First-principles data

According to r2SCAN meta-GGA, a (010)-oriented orthorhombic Ti<sub>3</sub>Nb surface (Amm2) (slab thickness = 7.9 Å) has a work function of 3.29 eV.
According to HISS, an ultrathin sheet of monoclinic ordered In<sub>0.5</sub>Ga<sub>0.5</sub>Se<sub>0.75</sub>Te<sub>0.25</sub> (Pm) (thickness 1 layer) (remark: doubtful) has an ionization potential of 6.72 eV.
As measured, Ta2C (P-3m1) has a formation enthalpy of -202.92 kJ/mol (298 K). According to vdW-DF3-opt1, orthorhombic ditantalum carbide (Pnma) has a formation energy of -0.66 eV per atom.
According to DFT (PBEsol), tetragonal Rh<sub>3</sub>NiGa<sub>2</sub> (P4/mmm) (remark: without LO-TO splitting) has a highest zone-center phonon frequency of 237 cm⁻¹.
According to r2SCAN meta-GGA, a (001)-oriented film of Cu<sub>3</sub>Sn (≈10-Å-thick layer) has a density of states within about 0.2 eV of the Fermi level of 0.374 states/eV per atom.
At the DFT-LDA level, Zn at the Ga position (4-fold site) in orthorhombic Sr<sub>2</sub>Au<sub>4</sub>Ga<sub>3</sub>Ge (C222) (1 in every 9 substituted) (remark: doubtful: it includes the strain energy of another functional's geometry) shows a substitution energy of 0.26 eV.
According to vdW-DF3-opt2, Pb8S4SeTe3 (P-1) has a calculated widest gap near the Fermi level of 0.532 eV and a calculated gap between filled and empty levels of 0.532 eV.
At the r²SCAN+rVV10 level, an ultrathin sheet of rhombohedral GeBi<sub>2</sub>Se<sub>4</sub> (R-3m) (thickness 1 layer) shows a formation energy of -0.32 eV per atom.
According to optB88-vdW, a (001)-oriented cubic HfGe surface (Fm-3m) (slab thickness = 5.4 Å) has a work function of 4.68 eV.
According to HSE06 hybrid DFT, a neutral Ca vacancy in Ca3InN3 (P63/m) (28-atom cell, from the pure elements) (remark: doubtful: it includes the strain energy of another functional's geometry) has a formation energy of 4.71 eV.
Experiment gives NiTa2O6 (P42/mnm) a = 4.7, c = 9.1 Å (trirutile). At the r2SCAN meta-GGA level, NiTa2O6 (P42/mnm) shows a lattice constant a of 4.731 Å and a lattice constant c of 9.102 Å.
At the r2SCAN meta-GGA level, Au3Bi5Sb (P31m) shows a density of states within about 0.2 eV of the Fermi level of 0.456 states/eV per atom.
At the HSE06 hybrid DFT level, a neutral Pd-on-Ti antisite defect (next to 6 Al, 4 Pd and 4 Ti) in rhombohedral Ti<sub>3</sub>Pd<sub>2</sub>Al<sub>2</sub> (R-3m) (28-atom simulation cell) shows a density of states within about 0.4 eV of the Fermi level of 0.340 states/eV per atom, a spin polarisation near the Fermi level of 15.02 %, a net spin moment of the cell of 13.3 μB and a largest spin moment on one atom of 1.265 μB.
At the HSE06 hybrid DFT level, Au replacing Ir (site 2 of 2) in hexagonal Ir6CrTi (P-6m2, hexagonal) (site fraction 1/18) shows a density of states within about 0.4 eV of the Fermi level of 0.419 states/eV per atom.
According to HSE06 hybrid DFT, a (101)-oriented tetragonal Ti<sub>2</sub>Ge surface (I4/mcm) (slab thickness = 11.7 Å) has a calculated band gap of 0.00 eV.
At the DFT-LDA level, the (101) surface of CaAu4Ag2 (I4/mmm) (8.5 Å film) shows a calculated band gap of 0.00 eV.
According to DFT (PBEsol), the (0001) surface of FeCo4 (R-3m) (8.0 Å film) has a work function of 4.41 eV.
At the PET-OMAD-S (machine-learned potential) level, W at the Nb position in tetragonal NbPt<sub>6</sub>In (P4/mmm) (1 in every 4 substituted) shows a substitution energy of 1.92 eV.
According to r2SCAN meta-GGA, Ta at the Nb position in trigonal NbMo<sub>2</sub>CrC<sub>2</sub> (P3m1) (1 in every 4 substituted) has a lattice constant a of 3.028 Å, a lattice constant c of 9.215 Å, a mean distance from the doped site to its 3 nearest neighbours of 2.149 Å and a change in volume per atom of -0.100 %.
At the HSE06 hybrid DFT level, Bi at the Te position (4-fold site) in triclinic Ca<sub>2</sub>NiTe<sub>4</sub>O<sub>10</sub>Cl<sub>2</sub> (P-1) (1 in every 8 substituted) shows a calculated widest gap near the Fermi level of 2.125 eV, a calculated gap between filled and empty levels of 2.125 eV, a net spin moment of the cell of 3 μB and a largest spin moment on one atom of 1.717 μB.
At the MACE-MPA-0 (machine-learned potential) level, a neutral Ti-on-Ga antisite (next to 1 Cu, 3 Ga and 7 Ti) in Ti3CuGa3 (C2/m) (42-atom cell, from the pure elements) shows a formation energy of 1.20 eV.
At the DFT (PBEsol) level, Bi at the As position (site 3 of 4) in monoclinic ordered In<sub>0.5</sub>Ga<sub>2.5</sub>NAs<sub>2</sub> (Pm) (1 in every 8 substituted) shows a substitution energy of 1.27 eV.
According to HSE06 hybrid DFT, Zn at the In position in orthorhombic PdAu<sub>5</sub>In<sub>2</sub> (Pbam) (6.25% Zn doping) has a density of states within about 0.4 eV of the Fermi level of 0.262 states/eV per atom.
At the DFT (PBEsol) level, tetragonal NaAg<sub>4</sub>Cl<sub>5</sub> (I4/mmm) shows a volume of 20.4 Å³ per atom.